Calculated properties

HSE06 ΔSCF on r²SCAN+rVV10 geometries gives a C atom (bonded to H and 2 C; one of 3 alike) of intact adsorbed pyridine on am-SiO2 with a surface F concentration of 4.1 at./nm² (coverage 0.69 per nm²) (remark: not checked against measurements; one small patch, and a learned potential made the glass; the surface is metastable, as it has a lower form) a core-level C 1s binding-energy shift (relative to C bonded to H and 2 C in gaseous pyridine, 1.39 and 1.39 Å from its heavy neighbours) of 0.95 eV.